{"compound": "β-LiPb", "space_group": "Pm-3m", "method": "PBE", "calculated band gap [eV]": 0.00}
{"compound": "Cs2AgSb", "space_group": "Cmcm", "method": "HSE06", "calculated band gap [eV]": 1.79}
{"compound": "Y3Ir4Ga4", "space_group": "Immm", "method": "r2SCAN", "calculated band gap [eV]": 0.00}
{"compound": "PbBeO3", "space_group": "C2/m", "method": "r2SCAN", "calculated band gap [eV]": 1.18}